* Co2(PO4)F (space group I41/amd): r²SCAN+U density ρ 4.22 g/cm3, energy relative to competing phases 11 meV atom⁻¹
* triclinic Ru(SeO$_{3}$)$_{2}$ (space group P$\bar{1}$, No. 2): r2SCAN meta-GGA (remark: the magnetic order is undecided) magnetization M 0.00 Bohr magnetons per atom